orthorhombic ordered Sn0.5Ge0.25Si0.25O2 (Cmm2), (010) biaxial strain, ε = -2.4% | GGA-PBE | electron band mass 0.25 m₀
tetragonal La3Si2N3O4 (I-4m2) | GGA-PBEsol | electron band mass 0.50 m₀
tetragonal AlGaScN3 (I4mm), (001) biaxial strain, ε = -2% | DFT-LDA (remark: doubtful) | electron band mass 0.19 m₀
MgCu2HfTe4 (I-4) | GGA-PBEsol | electron band mass 0.50 m₀
monoclinic Zn5MgO6 (Cm), -1% [100] uniaxial strain | GGA-PBEsol | electron band mass 0.18 m₀
orthorhombic MgPbF4 (Pmn2_1) | DFT-LDA | electron band mass 1.27 m₀
Li2TaNbO6 (C2) | r2SCAN meta-GGA | electron band mass 2.02 m₀
wurtzite aluminum antimonide | optB88-vdW | electron band mass 0.15 m₀; vs measured: AlSb (zincblende, F-43m): electron mass = 0.39 m_e (X minimum)